DFT results

r²SCAN predicts that La₄Cu₃Ag [No. 25] (remark: metallic, and in good metals electrons carry most of the heat) has a Pugh ratio (K/G) of 4.73, a P-wave velocity VP of 3.03 km/s, a shear-wave speed cs of 1.23 km/s, a mean sound speed of 1.39 km/s, a Debye temp. of 140 K and a κ_min of 0.35 W m⁻¹ K⁻¹.
r²SCAN predicts that Cu₂InGaSe₄ [No. 121] has a copper electric field gradient (Vzz) of -0.95 ×10²¹ V/m², a η of the EFG at Cu of 0.00, an absolute value of the nuclear quadrupole coupling constant of copper of 5.05 MHz, a maximum copper nuclear quadrupole resonance (NQR) frequency of 2.53 MHz, an indium electric field gradient (Vzz) of 2.50 ×10²¹ V/m² and a η of the EFG at In of 0.00.